Relaxed structures from a DFT study of these cases:
- a 2-atom Pd cluster on monolayer 1T-SnS2
- a single Pd adatom on monolayer 1T-SnS2
- a 3-atom Pd cluster on monolayer 1T-SnS2
- a 4-atom Pd cluster on monolayer 1T-SnS2
- a 5-atom Pd cluster on monolayer 1T-SnS2
- a 6-atom Pd cluster on monolayer 1T-SnS2

They can include metastable forms and reference structures, such as a clean host or a free molecule. Learned potentials proposed many of the starting structures, and made any amorphous part.

A slab (Pd5S32Sn16), relaxed in rev-vdW-DF2:
53
Lattice="14.7316 0 0 7.3658 12.7579 0 0 0 21.5616" pbc="T T F"
S 12.891 5.174 1.687
S 14.855 8.529 1.653
S 10.92 8.558 1.669
S 12.766 11.799 1.75
S 16.747 11.692 1.843
S 9.043 5.227 2.027
S 16.743 5.219 1.991
S 11.009 2.117 2.066
S 14.786 2.107 2.073
S 7.333 2.323 2.071
S 7.302 8.447 2.103
S 18.499 8.444 2.087
S 20.261 11.689 2.107
S 9.203 11.782 2.081
S 3.699 2.16 2.256
S 5.538 5.268 2.285
Sn 7.4 0 2.765
Sn 14.777 6.341 3.044
Sn 12.893 9.556 2.964
Sn 11.016 6.354 3.06
Sn 12.899 3.194 3.417
Sn 16.627 9.508 3.412
Sn 9.165 9.576 3.405
Sn 11.089 0.02 3.606
Sn 14.715 0.014 3.608
Sn 20.26 9.58 3.636
Sn 3.609 0.057 3.723
Sn 9.24 3.183 3.683
Sn 16.553 3.198 3.683
Sn 3.696 6.359 3.697
Sn 7.366 6.377 3.726
Sn 5.486 3.188 3.852
S 12.886 7.422 4.539
S 11.189 4.431 4.938
S 14.6 4.434 4.934
S 16.38 7.399 4.943
S 14.658 10.311 4.939
S 11.15 10.466 4.909
S 12.904 1.129 5.042
S 9.442 7.487 4.954
S 18.381 10.636 5.039
S 7.385 10.629 5.055
S 1.734 1.073 5.174
S 9.348 1.087 5.153
S 7.418 4.233 5.217
S 3.618 4.295 5.238
S 5.524 7.481 5.176
S 5.332 1.118 5.347
Pd 14.691 12.641 5.28
Pd 12.899 5.762 6.144
Pd 14.399 8.249 6.146
Pd 11.426 8.331 6.146
Pd 12.908 10.742 6.406

A slab (Pd5S32Sn16), relaxed in PBEsol:
53
Lattice="14.5828 0 0 7.2914 12.629 0 0 0 21.3437" pbc="T T F"
S 12.677 11.68 1.632
S 7.273 2.211 1.729
S 16.505 11.534 1.704
S 11.028 2.15 1.819
S 14.691 8.27 1.755
S 3.587 2.111 1.969
S 14.609 2.062 2.015
S 12.748 5.258 2.002
S 16.421 5.281 2.043
S 10.739 8.332 1.961
S 20.166 11.48 2.044
S 5.5 5.353 2.105
S 9.079 5.386 2.066
S 18.33 8.401 2.089
S 9.104 11.498 2.169
S 7.281 8.398 2.255
Sn 12.773 9.468 2.635
Sn 7.346 0.029 2.964
Sn 11.002 0.009 3.242
Sn 9.157 3.188 3.257
Sn 12.768 3.146 3.443
Sn 5.45 3.182 3.368
Sn 16.443 9.469 3.355
Sn 3.589 0.065 3.518
Sn 16.385 3.171 3.504
Sn 14.566 6.287 3.513
Sn 14.579 0.018 3.589
Sn 10.97 6.273 3.575
Sn 18.204 6.307 3.598
Sn 7.286 6.297 3.737
Sn 9.058 9.441 3.733
Sn 20.046 9.47 3.709
S 9.097 1.039 4.686
S 5.643 1.012 4.823
S 14.71 10.724 4.83
S 12.708 1.063 4.924
S 10.917 4.125 4.922
S 1.787 1.124 5.026
S 7.327 3.958 4.997
S 3.643 4.182 4.981
S 14.565 4.179 4.962
S 16.359 7.402 4.963
S 18.094 10.682 4.982
S 12.777 7.187 5.068
S 9.183 7.324 5.147
Pd 12.76 9.516 5.131
S 5.409 7.341 5.156
S 7.238 10.572 5.151
S 10.743 10.699 5.215
Pd 7.428 1.801 6.126
Pd 16.265 11.822 6.12
Pd 13.418 11.966 6.329
Pd 11.345 10.499 7.296

A slab (Pd5S32Sn16), relaxed in rev-vdW-DF2:
53
Lattice="14.7316 0 0 7.3658 12.7579 0 0 0 21.5616" pbc="T T F"
S 12.822 11.792 1.643
S 16.674 11.659 1.733
S 7.352 2.229 1.756
S 14.84 8.352 1.781
S 11.14 2.171 1.858
S 3.619 2.143 1.987
S 14.755 2.088 2.047
S 12.88 5.308 2.036
S 10.856 8.413 1.973
S 16.585 5.333 2.075
S 5.547 5.405 2.12
S 9.18 5.429 2.088
S 18.507 8.484 2.111
S 20.365 11.609 2.066
S 9.191 11.624 2.18
S 7.353 8.486 2.262
Sn 12.903 9.562 2.649
Sn 7.423 0.029 2.999
Sn 11.113 0.01 3.288
Sn 9.249 3.218 3.305
Sn 5.505 3.219 3.397
Sn 16.612 9.566 3.398
Sn 3.623 0.07 3.537
Sn 12.898 3.178 3.493
Sn 16.552 3.204 3.547
Sn 14.725 0.02 3.625
Sn 11.082 6.335 3.615
Sn 14.716 6.349 3.56
Sn 18.388 6.371 3.636
Sn 9.148 9.539 3.748
Sn 20.253 9.566 3.732
Sn 7.359 6.366 3.753
S 9.183 1.046 4.753
S 5.699 1.022 4.871
S 14.864 10.838 4.893
S 12.843 1.073 4.981
S 7.396 4.019 5.041
S 3.682 4.224 5.03
S 11.028 4.171 4.98
S 14.717 4.219 5.019
S 16.528 7.473 5.019
S 18.296 10.78 5.032
S 1.808 1.131 5.072
S 12.905 7.253 5.126
S 5.47 7.418 5.193
S 9.27 7.405 5.182
Pd 12.888 9.611 5.169
S 7.316 10.675 5.188
S 10.851 10.8 5.245
Pd 7.486 1.834 6.216
Pd 16.438 11.927 6.22
Pd 13.536 12.088 6.413
Pd 11.432 10.568 7.361

A slab (Pd6S32Sn16), relaxed in r2SCAN+rVV10:
54
Lattice="14.6212 0 0 7.3106 12.6623 0 0 0 21.4" pbc="T T F"
S 3.837 2.215 1.798
S 14.444 2.21 1.774
S 9.137 11.405 1.774
S 9.137 5.275 1.93
S 20.009 11.552 1.932
S 7.319 2.094 2.006
S 10.946 2.091 1.983
S 5.473 5.29 2.007
S 12.804 5.303 1.982
S 16.456 5.373 1.959
S 7.285 8.433 1.982
S 10.994 8.437 1.982
S 12.881 11.564 1.96
S 18.259 8.445 2.085
S 14.644 8.455 2.08
S 16.444 11.59 2.085
Sn 0.006 0.003 2.982
Sn 3.635 0.007 3.02
Sn 1.823 3.144 3.019
Sn 9.135 3.183 3.442
Sn 12.694 3.226 3.435
Sn 7.324 6.319 3.442
Sn 10.951 6.323 3.432
Sn 9.14 9.381 3.435
Sn 10.934 0.014 3.541
Sn 5.572 3.217 3.483
Sn 14.599 6.355 3.544
Sn 5.479 9.461 3.54
Sn 12.802 9.466 3.544
Sn 7.34 0.014 3.561
Sn 3.682 6.349 3.561
Sn 16.451 9.498 3.59
S 1.811 1.046 4.663
S 7.385 4.264 4.928
S 10.892 4.264 4.909
S 9.138 7.302 4.909
S 9.144 1.077 4.975
S 5.504 7.38 4.974
S 12.777 7.377 4.97
S 16.45 7.365 5.021
S 14.603 10.563 5.021
S 18.301 10.565 5.019
S 5.824 1.337 5.206
S 12.477 1.355 5.168
S 4.071 4.373 5.207
S 14.203 4.359 5.171
S 7.409 10.129 5.165
S 10.875 10.122 5.172
Pd 21.152 12.213 5.41
Pd 16.448 4.045 5.453
Pd 11.726 12.222 5.454
Pd 3.441 1.988 5.95
Pd 14.785 2.005 5.957
Pd 9.128 11.804 5.959

A slab (Pd6S32Sn16), relaxed in r2SCAN+rVV10:
54
Lattice="14.6212 0 0 7.3106 12.6623 0 0 0 21.4" pbc="T T F"
S 12.752 5.267 1.628
S 9.156 5.269 1.664
S 10.956 2.004 1.792
S 7.281 8.62 1.89
S 10.974 8.59 1.94
S 14.65 8.639 1.892
S 7.193 2.022 2.014
S 14.75 2.016 1.995
S 5.317 5.207 1.966
S 16.599 5.218 1.962
S 18.279 8.442 2.103
S 16.396 11.573 2.063
S 20.16 11.575 2.054
S 9.151 11.656 2.114
S 12.786 11.658 2.124
S 3.657 2.114 2.208
Sn 7.279 6.366 2.741
Sn 14.618 6.369 2.726
Sn 9.092 3.079 3.213
Sn 12.842 3.086 3.184
Sn 10.963 6.418 3.191
Sn 18.279 12.621 3.396
Sn 9.155 9.578 3.547
Sn 12.775 9.571 3.55
Sn 18.265 6.366 3.635
Sn 16.474 9.504 3.605
Sn 20.076 9.507 3.593
Sn 7.318 12.645 3.602
Sn 14.615 12.643 3.616
Sn 3.657 0.007 3.663
Sn 1.827 3.13 3.679
Sn 5.476 3.134 3.691
S 10.974 4.219 4.621
S 9.268 1.115 4.926
S 12.67 1.113 4.904
S 12.64 7.427 4.959
S 9.341 7.483 4.983
S 7.29 10.525 5.045
S 18.282 10.625 5.016
S 1.822 0.991 5.12
S 5.482 0.993 5.122
S 7.46 3.935 5.091
S 14.462 3.927 5.075
S 3.643 4.28 5.111
S 5.39 7.455 5.094
S 16.585 7.487 5.135
S 14.621 10.517 5.054
S 10.973 10.575 5.07
Pd 7.406 6.269 5.226
Pd 14.599 6.258 5.219
Pd 10.977 2.42 6.176
Pd 9.481 4.745 6.286
Pd 12.48 4.75 6.28
Pd 11.003 7.082 6.534

A slab (Pd6S32Sn16), relaxed in r2SCAN+rVV10:
54
Lattice="14.6212 0 0 7.3106 12.6623 0 0 0 21.4" pbc="T T F"
S 7.071 8.586 1.521
S 9.303 5.182 1.82
S 11.13 8.347 1.81
S 5.339 5.173 1.919
S 9.153 11.788 1.93
S 10.967 2.115 1.987
S 12.867 5.236 1.99
S 14.617 8.444 1.976
S 18.216 8.438 1.988
S 16.397 11.636 1.993
S 20.081 11.666 2.001
S 3.674 2.102 2.146
S 7.265 2.111 2.054
S 14.684 2.092 2.054
S 16.495 5.231 2.051
S 12.775 11.645 2.051
Sn 7.31 6.388 2.727
Sn 9.093 9.469 2.733
Sn 9.132 3.115 3.433
Sn 11.067 6.275 3.371
Sn 12.828 9.525 3.433
Sn 19.997 9.555 3.42
Sn 10.935 0.016 3.477
Sn 14.592 0.026 3.54
Sn 12.849 3.117 3.475
Sn 14.696 6.314 3.47
Sn 18.242 6.343 3.529
Sn 16.416 9.519 3.462
Sn 14.62 12.661 3.524
Sn 1.857 3.147 3.594
Sn 5.489 3.163 3.622
Sn 10.974 12.659 3.622
S 10.947 4.173 4.918
S 12.829 7.418 4.916
S 18.198 10.584 4.934
S 9.136 1.061 4.962
S 12.759 1.093 4.979
S 3.655 4.249 5.048
S 14.63 4.219 4.982
S 16.408 7.406 4.968
S 14.617 10.545 4.954
S 1.804 1.035 5.05
S 5.519 1.036 5.051
S 7.432 4.073 5.122
S 5.219 7.571 5.105
S 11.145 10.521 5.118
S 7.007 10.677 5.093
Pd 7.311 6.5 5.282
Pd 8.997 9.415 5.289
S 9.548 7.149 5.445
Pd 9.346 5.067 6.414
Pd 11.251 8.343 6.418
Pd 6.696 8.79 6.521
Pd 8.879 7.529 7.567

A slab (Pd6S32Sn16), relaxed in r2SCAN+rVV10:
54
Lattice="14.6212 0 0 7.3106 12.6623 0 0 0 21.4" pbc="T T F"
S 10.878 8.529 1.623
S 9.108 5.134 1.748
S 14.78 8.507 1.745
S 12.831 5.113 1.758
S 7.225 8.584 1.793
S 12.802 11.788 1.924
S 5.306 5.162 2.042
S 16.428 11.646 2.028
S 20.111 11.614 2.035
S 9.13 11.703 2.006
S 10.908 2.094 2.066
S 14.671 2.104 2.118
S 16.551 5.205 2.087
S 18.277 8.414 2.063
S 7.275 2.127 2.196
S 3.657 2.175 2.235
Sn 7.267 6.366 2.742
Sn 10.929 6.365 2.992
Sn 14.569 6.375 2.991
Sn 12.763 9.585 3.047
Sn 9.152 9.573 3.329
Sn 12.785 3.083 3.492
Sn 16.465 9.548 3.452
Sn 20.07 9.527 3.526
Sn 18.273 12.646 3.512
Sn 3.66 0.026 3.578
Sn 7.309 0 3.598
Sn 21.921 12.649 3.561
Sn 9.118 3.08 3.677
Sn 16.427 3.14 3.741
Sn 18.259 6.38 3.678
Sn 5.495 3.138 3.779
S 12.737 7.456 4.521
S 11.033 4.393 4.88
S 9.424 7.524 4.874
S 14.523 10.409 4.873
S 7.33 10.508 4.935
S 11.051 10.469 4.851
S 12.76 0.982 5
S 5.444 7.494 5.048
S 18.267 10.595 4.97
S 1.835 0.957 5.088
S 5.47 0.966 5.12
S 9.176 0.951 5.076
S 3.648 4.272 5.16
Pd 7.456 6.323 5.219
S 16.673 7.712 5.235
S 14.485 3.825 5.303
S 7.351 4.002 5.272
Pd 15.295 5.926 5.431
Pd 12.669 5.719 6.111
Pd 11.302 8.338 6.123
Pd 14.141 8.324 6.107
Pd 9.923 5.791 6.361

A slab (Pd6S32Sn16), relaxed in r2SCAN+rVV10:
54
Lattice="14.6212 0 0 7.3106 12.6623 0 0 0 21.4" pbc="T T F"
S 12.717 11.637 1.736
S 16.513 11.609 1.698
S 11.126 2.127 1.841
S 7.178 2.186 1.791
S 14.614 8.3 1.777
S 10.868 8.342 2.017
S 18.378 8.338 1.959
S 9.092 11.578 2.018
S 20.183 11.568 1.986
S 14.617 2.143 2.089
S 3.654 2.213 2.074
S 12.766 5.281 2.112
S 16.476 5.276 2.099
S 9.123 5.441 2.072
S 5.489 5.288 2.224
S 7.33 8.368 2.155
Sn 9.158 3.147 2.812
Sn 7.313 0.002 3.067
Sn 12.776 9.472 3.142
Sn 16.479 9.459 3.111
Sn 18.326 12.614 3.32
Sn 3.621 0.023 3.36
Sn 14.626 0.016 3.53
Sn 14.63 6.341 3.489
Sn 5.513 9.469 3.529
Sn 12.821 3.191 3.608
Sn 16.435 3.182 3.585
Sn 18.258 6.341 3.644
Sn 9.127 9.493 3.569
Sn 5.428 3.215 3.711
Sn 11.005 6.326 3.689
Sn 7.278 6.321 3.757
S 14.615 10.531 4.611
S 18.18 10.517 4.825
S 9.107 0.704 4.927
S 5.557 0.902 4.92
S 11.107 10.591 4.863
S 1.831 1.038 4.979
S 12.757 1.032 4.951
S 14.639 4.265 5.034
S 12.914 7.554 4.969
S 16.356 7.552 4.951
S 7.31 10.577 5.014
S 3.557 4.238 5.125
S 11.099 4.256 5.13
S 9.164 7.401 5.111
S 5.441 7.455 5.114
Pd 9.054 2.978 5.285
S 7.122 4.311 5.274
Pd 12.961 11.397 6.138
Pd 16.375 11.338 6.151
Pd 14.669 9.032 6.285
Pd 7.357 0.885 6.476
Pd 14.651 11.215 8.078

A slab (Pd6S32Sn16), relaxed in r2SCAN+rVV10:
54
Lattice="14.6212 0 0 7.3106 12.6623 0 0 0 21.4" pbc="T T F"
S 12.735 11.564 1.623
S 10.997 8.377 1.798
S 9.034 11.675 1.793
S 7.342 2.287 1.864
S 16.633 11.517 1.895
S 3.595 2.266 1.962
S 9.108 5.238 2.03
S 14.726 8.349 1.995
S 7.205 8.4 1.97
S 10.993 2.113 2.081
S 14.619 2.154 2.077
S 12.852 5.236 2.056
S 5.447 5.296 2.102
S 18.291 8.416 2.145
S 20.066 11.586 2.083
S 16.433 5.284 2.157
Sn 7.327 -0.001 2.641
Sn 9.121 9.492 3.141
Sn 3.601 0.091 3.191
Sn 12.846 9.441 3.211
Sn 10.972 6.293 3.398
Sn 14.603 0.009 3.452
Sn 5.454 3.205 3.542
Sn 7.295 6.315 3.533
Sn 10.978 0.022 3.592
Sn 9.173 3.163 3.562
Sn 12.793 3.161 3.578
Sn 16.423 3.183 3.607
Sn 14.615 6.308 3.627
Sn 18.26 6.324 3.641
Sn 16.476 9.437 3.593
Sn 5.485 9.497 3.602
S 10.972 10.591 4.666
S 1.827 0.92 4.95
S 9.21 7.487 4.852
S 7.489 10.556 4.922
S 12.844 1.037 5.014
S 5.212 1.116 4.961
S 7.327 4.2 5.002
S 10.977 4.259 4.997
S 12.682 7.486 4.974
S 14.562 10.335 5.025
S 9.284 1.154 5.086
S 3.637 4.232 5.069
S 14.598 4.192 5.087
S 5.511 7.383 5.06
S 16.459 7.357 5.105
S 18.27 10.568 5.051
Pd 14.561 12.643 5.123
Pd 10.726 8.751 6.183
Pd 9.51 11.338 6.262
Pd 12.284 11.771 6.274
Pd 13.294 9.335 6.655
Pd 11.216 10.387 8.179

A slab (Pd6S32Sn16), relaxed in r2SCAN+rVV10:
54
Lattice="14.6212 0 0 7.3106 12.6623 0 0 0 21.4" pbc="T T F"
S 9.074 5.238 1.404
S 11.01 1.979 1.665
S 12.92 5.309 1.674
S 7.201 2.05 1.831
S 11.008 8.655 1.79
S 5.292 5.247 1.89
S 16.44 11.567 1.925
S 14.78 2.004 1.993
S 14.662 8.48 1.97
S 12.779 11.644 2.046
S 3.626 2.093 2.102
S 16.481 5.273 2.067
S 18.313 8.448 2.1
S 7.357 8.616 2.07
S 20.185 11.549 2.08
S 9.145 11.494 2.294
Sn 10.942 6.327 2.743
Sn 7.294 6.291 2.775
Sn 9.119 3.08 3.029
Sn 12.837 3.091 3.083
Sn 18.275 12.621 3.325
Sn 14.608 6.373 3.389
Sn 5.486 3.166 3.477
Sn 16.447 9.524 3.489
Sn 12.863 9.553 3.489
Sn 14.636 12.66 3.458
Sn 3.691 0.026 3.636
Sn 1.839 3.186 3.584
Sn 18.252 6.381 3.61
Sn 9.385 9.335 3.669
Sn 20.07 9.511 3.666
Sn 7.34 12.621 3.663
S 10.971 4.164 4.525
S 9.227 1.147 4.793
S 7.47 4.029 4.847
S 12.675 1.187 4.859
S 14.415 4.281 4.854
S 12.75 7.425 4.931
S 5.544 1.109 4.994
S 3.692 4.252 5.006
S 16.348 7.408 4.974
S 14.664 10.582 4.962
S 18.175 10.63 4.963
S 1.841 1.109 5.092
Pd 10.346 7.183 5.088
S 5.383 7.451 5.117
S 11.132 10.64 5.075
Pd 7.58 6.283 5.265
S 6.982 10.69 5.302
Pd 8.224 8.87 5.912
Pd 10.932 2.416 6.046
Pd 12.426 5.163 6.039
Pd 9.721 4.891 6.348
S 9.041 7.064 7.088

A slab (Pd6S32Sn16), relaxed in PBEsol:
54
Lattice="14.5828 0 0 7.2914 12.629 0 0 0 21.3437" pbc="T T F"
S 10.829 8.52 1.575
S 9.056 5.098 1.72
S 12.789 5.073 1.687
S 14.76 8.494 1.677
S 7.2 8.578 1.775
S 12.763 11.798 1.918
S 10.863 2.085 2.046
S 5.272 5.126 2.041
S 16.531 5.167 2.049
S 18.24 8.381 2.041
S 16.377 11.632 2.014
S 20.066 11.588 2.023
S 9.114 11.694 2.009
S 14.657 2.099 2.111
S 7.243 2.125 2.214
S 3.654 2.182 2.265
Sn 7.23 6.353 2.721
Sn 10.894 6.34 2.92
Sn 14.54 6.346 2.904
Sn 12.734 9.567 2.979
Sn 9.128 9.561 3.315
Sn 12.752 3.067 3.45
Sn 16.425 9.523 3.413
Sn 20.019 9.504 3.519
Sn 18.226 12.609 3.511
Sn 3.652 0.037 3.61
Sn 7.288 0.002 3.619
Sn 21.863 12.619 3.573
Sn 9.091 3.068 3.682
Sn 18.206 6.353 3.669
Sn 5.485 3.135 3.829
Sn 16.381 3.143 3.767
S 12.718 7.423 4.456
S 11.021 4.396 4.844
S 14.477 10.342 4.849
S 11.054 10.402 4.847
S 9.41 7.507 4.864
S 7.308 10.479 4.944
S 12.723 0.991 5.004
S 5.457 7.454 5.042
S 18.214 10.553 4.971
S 9.16 0.939 5.094
S 1.818 0.962 5.121
S 5.462 0.957 5.166
S 3.63 4.274 5.191
Pd 7.457 6.309 5.21
S 16.616 7.708 5.243
S 14.39 3.834 5.327
S 7.357 4.009 5.322
Pd 15.285 5.892 5.363
Pd 12.667 5.681 6.005
Pd 11.305 8.302 6.031
Pd 14.166 8.279 5.992
Pd 9.914 5.775 6.29

A slab (Pd6S32Sn16), relaxed in rev-vdW-DF2:
54
Lattice="14.7316 0 0 7.3658 12.7579 0 0 0 21.5616" pbc="T T F"
S 10.949 8.605 1.595
S 12.927 5.141 1.72
S 9.161 5.16 1.731
S 14.905 8.574 1.713
S 7.268 8.658 1.793
S 12.895 11.905 1.933
S 5.333 5.186 2.048
S 16.551 11.744 2.042
S 9.198 11.81 2.024
S 10.982 2.104 2.075
S 14.794 2.119 2.135
S 16.692 5.227 2.074
S 18.423 8.472 2.071
S 20.266 11.705 2.05
S 7.325 2.144 2.229
S 3.688 2.197 2.267
Sn 7.311 6.411 2.73
Sn 11.009 6.411 2.959
Sn 14.69 6.412 2.954
Sn 12.861 9.665 3.022
Sn 9.22 9.658 3.343
Sn 12.884 3.104 3.499
Sn 16.59 9.619 3.461
Sn 3.687 0.036 3.628
Sn 7.364 0.003 3.647
Sn 20.223 9.602 3.561
Sn 18.412 12.74 3.555
Sn 22.083 12.746 3.608
Sn 9.184 3.098 3.719
Sn 18.398 6.418 3.701
Sn 5.536 3.162 3.844
Sn 16.553 3.167 3.787
S 12.842 7.508 4.536
S 11.128 4.45 4.915
S 9.499 7.583 4.922
S 11.155 10.525 4.892
S 14.627 10.46 4.906
S 7.383 10.586 4.992
S 18.399 10.663 5.024
S 9.25 0.951 5.143
S 12.854 1 5.057
S 5.506 7.533 5.097
S 1.841 0.969 5.158
S 5.512 0.969 5.199
S 3.669 4.312 5.226
Pd 7.524 6.364 5.244
S 16.794 7.774 5.296
S 14.57 3.867 5.377
S 7.411 4.042 5.363
Pd 15.419 5.967 5.437
Pd 12.779 5.754 6.122
Pd 11.4 8.401 6.126
Pd 14.283 8.383 6.11
Pd 10 5.839 6.391

A slab (Pd6S32Sn16), relaxed in PBEsol:
54
Lattice="14.5828 0 0 7.2914 12.629 0 0 0 21.3437" pbc="T T F"
S 16.475 11.589 1.638
S 14.573 8.25 1.72
S 12.68 11.626 1.678
S 11.104 2.127 1.812
S 7.149 2.223 1.777
S 18.353 8.29 1.942
S 10.819 8.302 2
S 9.067 11.531 1.995
S 20.145 11.519 1.953
S 14.582 2.14 2.07
S 3.654 2.228 2.071
S 12.719 5.269 2.113
S 16.442 5.263 2.104
S 9.099 5.458 2.085
S 7.317 8.324 2.156
S 5.472 5.276 2.259
Sn 9.144 3.156 2.798
Sn 7.295 0.019 3.008
Sn 16.436 9.427 3.039
Sn 12.743 9.448 3.072
Sn 3.608 0.026 3.328
Sn 18.289 12.571 3.273
Sn 0.008 0.013 3.512
Sn 14.588 6.322 3.483
Sn 5.506 9.435 3.524
Sn 12.787 3.173 3.598
Sn 16.387 3.175 3.595
Sn 9.104 9.462 3.57
Sn 5.404 3.21 3.746
Sn 10.977 6.314 3.717
Sn 18.205 6.329 3.685
Sn 7.261 6.302 3.795
S 14.583 10.511 4.549
S 18.102 10.486 4.793
S 11.114 10.571 4.838
S 9.095 0.689 4.91
S 5.552 0.868 4.917
S 12.721 1.013 4.936
S 1.827 1.026 4.973
S 14.581 4.252 5.044
S 12.909 7.573 4.975
S 16.277 7.576 4.953
S 7.292 10.551 5.013
S 11.026 4.195 5.127
S 5.431 7.449 5.15
S 9.141 7.395 5.144
S 3.53 4.225 5.163
Pd 9.008 2.95 5.282
S 7.111 4.29 5.327
Pd 16.32 11.29 6.078
Pd 12.946 11.36 6.068
Pd 14.615 8.982 6.19
Pd 7.355 0.872 6.418
Pd 14.617 11.168 7.997

A slab (Pd6S32Sn16), relaxed in rev-vdW-DF2:
54
Lattice="14.7316 0 0 7.3658 12.7579 0 0 0 21.5616" pbc="T T F"
S 12.811 11.736 1.707
S 16.64 11.698 1.665
S 11.216 2.15 1.836
S 7.232 2.23 1.78
S 14.721 8.341 1.756
S 10.937 8.397 2.021
S 18.533 8.386 1.963
S 20.349 11.644 1.983
S 9.157 11.656 2.02
S 3.683 2.243 2.09
S 14.729 2.159 2.102
S 12.857 5.318 2.136
S 16.603 5.312 2.125
S 9.193 5.506 2.094
S 7.388 8.417 2.174
S 5.529 5.332 2.27
Sn 9.232 3.187 2.806
Sn 7.369 0.014 3.039
Sn 12.874 9.543 3.122
Sn 16.603 9.524 3.086
Sn 18.473 12.699 3.315
Sn 3.644 0.025 3.363
Sn 14.738 6.385 3.522
Sn 14.739 0.015 3.559
Sn 12.919 3.206 3.643
Sn 16.555 3.205 3.63
Sn 5.561 9.534 3.558
Sn 9.194 9.56 3.598
Sn 11.089 6.376 3.741
Sn 18.391 6.392 3.705
Sn 5.459 3.247 3.772
Sn 7.334 6.371 3.818
S 14.73 10.616 4.621
S 18.29 10.592 4.85
S 11.22 10.679 4.891
S 9.183 0.703 4.968
S 5.61 0.885 4.968
S 1.848 1.039 5.026
S 12.853 1.027 4.995
S 13.029 7.634 5.023
S 16.455 7.636 5.002
S 14.736 4.294 5.095
S 7.367 10.656 5.063
S 3.571 4.27 5.202
S 11.154 4.255 5.186
S 5.487 7.522 5.187
S 9.234 7.468 5.18
Pd 9.107 2.995 5.316
S 7.184 4.348 5.366
Pd 16.507 11.426 6.179
Pd 13.062 11.49 6.162
Pd 14.774 9.077 6.288
Pd 7.428 0.899 6.508
Pd 14.764 11.299 8.104
